rev-vdW-DF2 run on dissociation step *CF3C(O)2CHC(CF3)O → *CHC(CF3)O + *CF3C(O)O on the (111) facet of Ir finished: C-C distance in the transition state (breaking bond) = 1.98 Å, magnitude of the transition state's imaginary frequency (rigid slab) = 390 cm-1, net Bader charge on the adsorbate in the transition state = -1.15 e, zero-point correction to the forward barrier = -0.04 eV
rev-vdW-DF2 run on Cd substituting for B in free-standing single-layer h-BN (remark: depends on the cell's size; not checked against measurements) finished: formation energy when neutral (from hcp Cd and α-B) = 8.15 eV
r2SCAN+rVV10 run on dried a-SiO2 with strained, exposed Si sites and 1.4 free OH/nm², reaction O-H* + Ge2H6 → O-GeH2(GeH3)* + H2, 1.45 nm² supercell (remark: one patch of a glass that a learned potential made; the slab has a lower form) finished: Bader charge of the reacting O atom at the transition state = -1.51 e, Bader charge of the reacting Ge atom at the transition state = 1.17 e
PBEsol on HSE06 geometries run on wurtzite GaN (P6_3mc, #186), boron incorporated on the gallium sublattice adjacent to boron incorporated on the gallium sublattice, charge +1, spin 1/2, about C1 symmetry, nucleus: N with 1 B at 1.60 Å and 2 Ga at 2.00 to 2.01 Å, with the most spin finished: isotropic ¹⁴N hyperfine coupling a = 22.4 MHz, axial ¹⁴N hyperfine coupling b (A∥ = a + 2b) = 31.8 MHz, quadrupole coupling eQVzz/h of ¹⁴N = 2.91 MHz, net spin on the atom (in its Voronoi cell) = 0.686 electrons
transition-state theory on r2SCAN+rVV10 run on bare Ru(0001), reaction Ru(dmbd)(CO)3 → C9H9O3Ru* + H* (by C-H scission; Ru(dmbd)(CO)3 = tricarbonyl(2,3-dimethylbutadiene)ruthenium) at a full inhibitor layer of acetic acid (bound by AcOH → C2H3O2* + ½ H2; 7.6 per nm²), 1.57 nm² cell, gas at 10 Pa (remark: not checked against measurements; from a constrained structure, not a true saddle; the inhibitors move aside, over an unknown barrier; with estimated vibrations) finished: log10 of the prefactor of the reaction from the adsorbed state in s⁻¹ (250 °C) = 11.7, log10 of the rate constant of the reaction from the adsorbed state in s⁻¹ (250 °C) = -37.3
r²SCAN run on InGaZnO4 with an amorphous structure, O atom (neighbours Zn at 1.94 Å (which has 4 O), Zn at 1.98 Å (4 O), Zn at 2.02 Å (5 O), Zn at 2.06 Å (4 O); 3.24 Å from the defect) at an O vacancy holding one H (charge -1; as H on metal; the missing O was bonded to 2 Ga and 1 Zn; nearest metals Ga at 1.9 Å, Zn at 2.5 Å, Ga at 2.9 Å, Ga at 3.1 Å and In at 3.6 Å) (remark: such values missed their lab check; a learned potential made the glass; metals trap two of the electrons, and in HSE06 such forms are almost never as stable as charge +1; includes a lasting rearrangement of the glass; the sign means little, as η is near 1) finished: quadrupole coupling C_Q of ¹⁷O = 2.04 MHz, field-gradient asymmetry η = 0.91
r2SCAN+rVV10 run on hydrogenated amorphous silicon carbonitride (a-SiCN:H, 21 at.% H, Si46N32C26H28 cell), one Ar atom, saddle point at one cell's bottleneck, ring of 6 Si + 3 C + 3 N, center 1.29 Å from the closest atom of the pristine glass, closest contact d(Ar–H) = 1.98 Å (remark: the glass is a bond-switching model) finished: harmonic wavenumber of the guest with the glass held still (highest mode) = 310 cm-1, harmonic wavenumber of the guest with the glass held still (2nd highest mode) = 270 cm-1
r2SCAN+rVV10 run on borosilicate glass (BSG) with 4 B atoms per 15 Si atoms (Si30B8O72 cell), reaction B-O + HF → B-F + H-O of one molecule with one B-O bond, for one 1.38 Å B–O bond selected for low product energy, attacked B coordinated by 3 O, leaving O by 2 B, B–O–B angle 130° (remark: barely checked against measurements; the glass is a bond-switching model; probably about 0.2 eV too low, to judge by coupled cluster on molecules) finished: transition-state energy (relative to the free gas and the empty glass) = 0.38 eV, activation barrier (from the molecule's lowest state beside the bond) = 0.83 eV
transition-state theory on r2SCAN-D4//PBE0-D3(BJ) run on gas-phase reaction TeBr2 + NH3 → TeBr(NH2) + HBr (remark: not checked against measurements; the barrier from the reactants' complex may be much higher) finished: log10 of the rate per molecule in s⁻¹ under 100 Pa of the co-reactant (200 °C) = -7.9, log10 of the rate per molecule in s⁻¹ under 100 Pa of the co-reactant (300 °C) = -6.1, log10 of the rate per molecule in s⁻¹ under 100 Pa of the co-reactant (400 °C) = -4.8
r2SCAN+rVV10 on rescaled rev-vdW-DF2 geometries run on δ-Ni2Si(100) slab with one atom of its terminating Ni plane replaced by Ta, shortest axis b, longest axis c (remark: the same calculation in rev-vdW-DF2 missed its lab check on pure metals; the clean slab may be magnetic; run without spin, though it may be magnetic) finished: substitution energy (Ta taken from solid Ta, Ni returned to ferromagnetic solid Ni) = 1.48 eV
HSE run on 4H-SiC, platinum incorporated on the silicon sublattice, 4H polytype, +2 charge state at the silicon h site (remark: from a small supercell, whose images affect the defect strongly) finished: distance from Pt to C (the 3 nearest C) = 1.99 Å, stretching force constant between Pt and C (the 3 nearest C) = 10.0 eV/Å², distance from Pt to C (the 4th nearest C) = 2.01 Å, stretching force constant between Pt and C (the 4th nearest C) = 9.4 eV/Å²
r2SCAN+rVV10 run on V_O at the 180° domain wall parallel to (010) in the polar orthorhombic Pca2₁ phase of HfO2, with the tetragonal pattern kept and the polar layers in register, at -1% biaxial strain across the polar axis, charge +2, defect at (0.25, 0.25, 0.25) of the non-polar parent's cell, 4-fold O site, one defect per 53 Å² of wall, wall moving with oxygen staying in its cation tetrahedron (remark: not checked against measurements) finished: barrier for the same area of wall without the defect = 0.213 eV